Calculated properties

monoclinic La₂PtSi₂ (C2/m) | DFT-r2SCAN | electronic DOS in a window of about ±0.2 eV centered on the Fermi energy: 0.481 states/eV per atom
Mg3Y2Co2 (Cmmm), (100) surface, 9.3 Å film | DFT-PBEsol | electronic DOS in a window of about ±0.2 eV centered on the Fermi energy: 0.888 states/eV per atom
tetragonal Hf₅Te₄ (I4/m), (110)-oriented surface, thickness t = 7.5 Å | N12 | electronic DOS in a window of about ±0.2 eV centered on the Fermi energy: 0.407 states/eV per atom
hexagonal Ag₃Sn (P6₃/mmc), (101̄0)-oriented surface, thickness t = 10.3 Å | r²SCAN+rVV10 (remark: doubtful) | electronic DOS in a window of about ±0.2 eV centered on the Fermi energy: 0.393 states/eV per atom
tetragonal V₄MoIr₅ (P4/mmm), (101)-oriented surface, thickness t = 10.8 Å | r²SCAN+SOC | electronic DOS in a window of about ±0.2 eV centered on the Fermi energy: 0.876 states/eV per atom
hexagonal Y₃PtIn₃Sn₂ (P6̄2m), (101̄0)-oriented surface, thickness t = 19.5 Å | r²SCAN+D3(BJ)-ATM | electronic DOS in a window of about ±0.2 eV centered on the Fermi energy: 0.383 states/eV per atom
tetragonal Sc₄PdIn₃ (P4/mmm), (110)-oriented surface, thickness t = 11.6 Å | r²SCAN+D3(BJ) | electronic DOS in a window of about ±0.2 eV centered on the Fermi energy: 0.706 states/eV per atom
tetragonal VRuAg₂ (P4/nmm), (100)-oriented surface, thickness t = 8.8 Å | SCAN+rVV10 | electronic DOS in a window of about ±0.2 eV centered on the Fermi energy: 0.455 states/eV per atom